Calculated properties

According to r2SCAN+D3(BJ), Na2AsPS4 (P1) (remark: doubtful: it includes the strain energy of another functional's geometry) has a ΔE_mix vs. Cc NaAsS2 and Cc NaPS2 of -0.767 meV/atom.